Computed values

| Crystal | Space group | System | Functional | Result |
|---|---|---|---|---|
| La$_{2}$Zr$_{2}$Se$_{7}$ | Fd$\bar{3}$m, no. 227 | - | SevenNet-l3i5 (machine-learned potential) | shear modulus (Hill average) 22.04 GPa; Young's modulus (Hill average) 59.58 GPa; elastic constant C11 99.28 GPa; elastic constant C12 50.74 GPa; elastic constant C44 20.67 GPa; Poisson's ratio (Hill average) 0.352 |
| VB3 | R-3m | +0.8% uniaxial strain along [1-100] | r²SCAN | lattice constant c 24.95 Å; density 4.430 g/cm³; mean distance to the nearest neighbour 1.821 Å; shortest distance from B to its first shell of neighbours 1.699 Å; longest distance from B to its first shell of neighbours 2.142 Å; mean transverse strain -0.111 % |